DFT results

When Ga<sub>2</sub>Ca<sub>5</sub>N<sub>4</sub> (#64) is calculated with r2SCAN, the particle elongation (Gibbs–Wulff construction) is 1.07, the flatness of the equilibrium crystal habit is 1.33, the relative area of the most exposed facet family in the Wulff construction is 30 %, the mean specific surface energy of the Wulff polyhedron is 0.87 J m-2, the energy of formation of a 5 nm nanocrystal is -0.802 eV/atom and the ECS sphericity is 0.88.
When OsY<sub>2</sub>C<sub>2</sub> (#62) is calculated with r2SCAN, the particle elongation (Gibbs–Wulff construction) is 1.12, the flatness of the equilibrium crystal habit is 1.01, the relative area of the most exposed facet family in the Wulff construction is 33 %, the mean specific surface energy of the Wulff polyhedron is 1.545 J m-2, the energy of formation of a 5 nm nanocrystal is -0.293 eV/atom and the ECS sphericity is 0.92.
We ran r2SCAN on AlB2-type NbB2 (P6/mmm) and found that its particle elongation (Gibbs–Wulff construction) is 1, its flatness of the equilibrium crystal habit is 1.04, its relative area of the most exposed facet family in the Wulff construction is 100 %, its mean specific surface energy of the Wulff polyhedron is 1.807 J m-2, its energy of formation of a 5 nm nanocrystal is -0.612 eV/atom and its ECS sphericity is 0.88.
We ran r2SCAN on G-phase Al<sub>16</sub>Co<sub>7</sub>Ti<sub>6</sub> and found that its particle elongation (Gibbs–Wulff construction) is 1, its flatness of the equilibrium crystal habit is 1, its mean specific surface energy of the Wulff polyhedron is 2.062 J m-2, its energy of formation of a 5 nm nanocrystal is -0.272 eV/atom and its ECS sphericity is 0.98.
We ran r2SCAN on ordered Ta<sub>0.25</sub>Nb<sub>0.75</sub> (#225) and found that its particle elongation (Gibbs–Wulff construction) is 1, its flatness of the equilibrium crystal habit is 1, its mean specific surface energy of the Wulff polyhedron is 2.382 J m-2, its energy of formation of a 5 nm nanocrystal is 0.337 eV/atom and its ECS sphericity is 0.96.
When Co<sub>5</sub>Si<sub>2</sub>B (#140) is calculated with r2SCAN, the particle elongation (Gibbs–Wulff construction) is 1, the flatness of the equilibrium crystal habit is 1.14, the mean specific surface energy of the Wulff polyhedron is 2.16 J m-2, the energy of formation of a 5 nm nanocrystal is -0.125 eV/atom, the ECS sphericity is 0.97 and the area fraction of {001} facets in the Wulff shape is 4.6 %.
When SrGeO<sub>3</sub> (#2) is calculated with r2SCAN, the particle elongation (Gibbs–Wulff construction) is 1.41, the flatness of the equilibrium crystal habit is 1.562, the relative area of the most exposed facet family in the Wulff construction is 39 %, the mean specific surface energy of the Wulff polyhedron is 0.67 J m-2, the energy of formation of a 5 nm nanocrystal is -2.433 eV/atom and the ECS sphericity is 0.85.
When Sc<sub>4</sub>SiS<sub>2</sub> (#63) is calculated with r2SCAN, the particle elongation (Gibbs–Wulff construction) is 1.08, the flatness of the equilibrium crystal habit is 1.07, the relative area of the most exposed facet family in the Wulff construction is 45 %, the mean specific surface energy of the Wulff polyhedron is 1.055 J m-2, the energy of formation of a 5 nm nanocrystal is -1.320 eV/atom and the ECS sphericity is 0.92.
We ran r2SCAN on ZnNi<sub>3</sub>Y<sub>4</sub> (#25) and found that its particle elongation (Gibbs–Wulff construction) is 1.06, its flatness of the equilibrium crystal habit is 1.16, its relative area of the most exposed facet family in the Wulff construction is 32 %, its mean specific surface energy of the Wulff polyhedron is 1.154 J m-2, its energy of formation of a 5 nm nanocrystal is -0.166 eV/atom and its ECS sphericity is 0.92.
We ran r2SCAN on ZrCrCuS<sub>4</sub> (#74) and found that its particle elongation (Gibbs–Wulff construction) is 1.07, its flatness of the equilibrium crystal habit is 1.09, its relative area of the most exposed facet family in the Wulff construction is 45 %, its mean specific surface energy of the Wulff polyhedron is 0.67 J m-2, its energy of formation of a 5 nm nanocrystal is -1.137 eV/atom and its ECS sphericity is 0.89.
We ran r2SCAN+rVV10 on Rh4SnSb3 (Pm) and found that its particle elongation (Gibbs–Wulff construction) is 1.02, its flatness of the equilibrium crystal habit is 1.05, its relative area of the most exposed facet family in the Wulff construction is 30 %, its mean specific surface energy of the Wulff polyhedron is 1.473 J m-2, its energy of formation of a 5 nm nanocrystal is -0.349 eV/atom and its ECS sphericity is 0.94.
We ran r2SCAN+rVV10 on Zr<sub>2</sub>CTe (#194) and found that its particle elongation (Gibbs–Wulff construction) is 1, its flatness of the equilibrium crystal habit is 1.187, its relative area of the most exposed facet family in the Wulff construction is 28 %, its mean specific surface energy of the Wulff polyhedron is 1.56 J m-2, its energy of formation of a 5 nm nanocrystal is -0.863 eV/atom and its ECS sphericity is 0.95.